Calculated properties

C22H16AgN2O8S8 (P-1) was studied in r2SCAN+rVV10, where its per-atom electron population of the occupied N(2p) states equals 3.6, its band center ε_2p − E_F of occupied N states equals -4.14 eV, its per-atom electron population of the occupied H(1s) states equals 0.6, its band center ε_1s − E_F of occupied H states equals -7.06 eV, its per-atom electron population of the occupied S(3p) states equals 3.7 and its band center ε_3p − E_F of occupied S states equals -5.48 eV.

NiSnAs (Pmn2_1) was studied in r²SCAN, where its per-atom electron population of the occupied Ni(3d) states equals 8.8, its band center ε_3d − E_F of occupied Ni states equals -2.37 eV, its per-atom electron population of the occupied Sn(5s) states equals 1.6, its band center ε_5s − E_F of occupied Sn states equals -6.99 eV, its per-atom electron population of the occupied Sn(5p) states equals 2.4 and its band center ε_5p − E_F of occupied Sn states equals -3.34 eV.

Ti5Ga2Te2 (Cmce) was studied in r²SCAN, where its per-atom electron population of the occupied Te(5s) states equals 1.7, its band center ε_5s − E_F of occupied Te states equals -12.89 eV, its per-atom electron population of the occupied Te(5p) states equals 4.4 and its band center ε_5p − E_F of occupied Te states equals -4.65 eV.

WFeB4 (P-6m2) was studied in r²SCAN, where its per-atom electron population of the occupied W(5d) states equals 4.8, its band center ε_5d − E_F of occupied W states equals -3.30 eV, its per-atom electron population of the occupied Fe(3d) states equals 6.7, its band center ε_3d − E_F of occupied Fe states equals -2.68 eV, its per-atom electron population of the occupied B(2p) states equals 2.5 and its band center ε_2p − E_F of occupied B states equals -4.63 eV.

Ba2IrPtGe (P4/nmm) was studied in r²SCAN, where its per-atom electron population of the occupied Ba(5p) states equals 6.0, its band center ε_5p − E_F of occupied Ba states equals -13.81 eV, its per-atom electron population of the occupied Ir(5d) states equals 8.2, its band center ε_5d − E_F of occupied Ir states equals -3.08 eV, its per-atom electron population of the occupied Pt(5d) states equals 9.5 and its band center ε_5d − E_F of occupied Pt states equals -2.74 eV.

Within r²SCAN, Ti2IrCu (Cmcm) is found to have a per-atom electron population of the occupied Ti(3d) states of 2.9, a band center ε_3d − E_F of occupied Ti states of -2.40 eV, a per-atom electron population of the occupied Ir(5d) states of 7.9, a band center ε_5d − E_F of occupied Ir states of -3.80 eV, a per-atom electron population of the occupied Cu(3d) states of 9.7 and a band center ε_3d − E_F of occupied Cu states of -3.43 eV.

Pa4AmO10 (R-3m) was studied in r²SCAN, where its per-atom electron population of the occupied Am(5f) states equals 6.4, its band center ε_5f − E_F of occupied Am states equals -1.21 eV, its per-atom electron population of the occupied O(2p) states equals 4.6 and its band center ε_2p − E_F of occupied O states equals -5.89 eV.

CsC2N7O6 (P-1) was studied in r²SCAN, where its per-atom electron population of the occupied Cs(5p) states equals 6.0, its cesium 5p band centre (filled states only, valence band top at zero) equals -5.57 eV, its per-atom electron population of the occupied C(2p) states equals 2.1, its carbon 2p band centre (filled states only, valence band top at zero) equals -5.37 eV, its per-atom electron population of the occupied N(2p) states equals 2.7 and its nitrogen 2p band centre (filled states only, valence band top at zero) equals -4.36 eV.

Within r²SCAN, LaMgZn10 (Pmmm) is found to have a per-atom electron population of the occupied La(5d) states of 3.3, a band center ε_5d − E_F of occupied La states of -2.04 eV, a per-atom electron population of the occupied La(4f) states of 0.2, a band center ε_4f − E_F of occupied La states of -1.80 eV, a per-atom electron population of the occupied Zn(3d) states of 10 and a band center ε_3d − E_F of occupied Zn states of -7.77 eV.

AgMnCl5 (Cc) was studied in r2SCAN+U+rVV10, where its per-atom electron population of the occupied Ag(4d) states equals 9.5, its silver 4d band centre (filled states only, valence band top at zero) equals -3.14 eV, its per-atom electron population of the occupied Mn(3d) states equals 5.1, its manganese 3d band centre (filled states only, valence band top at zero) equals -3.80 eV, its per-atom electron population of the occupied Cl(3p) states equals 5.4 and its chlorine 3p band centre (filled states only, valence band top at zero) equals -2.27 eV.

AgGaCl4 (I-4) was studied in r2SCAN+rVV10, where its per-atom electron population of the occupied Ag(4d) states equals 9.9, its silver 4d band centre (filled states only, valence band top at zero) equals -1.23 eV, its per-atom electron population of the occupied Ga(4s) states equals 0.9, its gallium 4s band centre (filled states only, valence band top at zero) equals -8.32 eV, its per-atom electron population of the occupied Ga(4p) states equals 1.5 and its per-atom electron population of the occupied Cl(3p) states equals 5.4.

C21H48N3NaZn (P1) was studied in r2SCAN+rVV10, where its per-atom electron population of the occupied H(1s) states equals 0.7 and its hydrogen 1s band centre (filled states only, valence band top at zero) equals -6.16 eV.

Within r²SCAN, PaPdPN (P4/nmm) is found to have a per-atom electron population of the occupied P(3p) states of 3.5, a band center ε_3p − E_F of occupied P states of -3.79 eV, a per-atom electron population of the occupied N(2p) states of 3.6 and a band center ε_2p − E_F of occupied N states of -3.80 eV.

Within r2SCAN+rVV10, C7H5N3O (P2_1/c) is found to have a per-atom electron population of the occupied C(2p) states of 2.6, a carbon 2p band centre (filled states only, valence band top at zero) of -4.90 eV, a per-atom electron population of the occupied H(1s) states of 0.6, a hydrogen 1s band centre (filled states only, valence band top at zero) of -5.95 eV, a per-atom electron population of the occupied O(2p) states of 4.4 and an oxygen 2p band centre (filled states only, valence band top at zero) of -4.46 eV.

Ca2IrSi2 (C2/m) was studied in r²SCAN, where its per-atom electron population of the occupied Ir(5d) states equals 8.3, its band center ε_5d − E_F of occupied Ir states equals -3.18 eV, its per-atom electron population of the occupied Si(3p) states equals 3.4 and its band center ε_3p − E_F of occupied Si states equals -2.81 eV.

Sc3SiC (Cmcm) was studied in r²SCAN, where its per-atom electron population of the occupied Sc(3d) states equals 1.8, its band center ε_3d − E_F of occupied Sc states equals -2.08 eV, its per-atom electron population of the occupied Si(3p) states equals 3.4, its band center ε_3p − E_F of occupied Si states equals -2.39 eV, its per-atom electron population of the occupied C(2p) states equals 3.5 and its band center ε_2p − E_F of occupied C states equals -2.41 eV.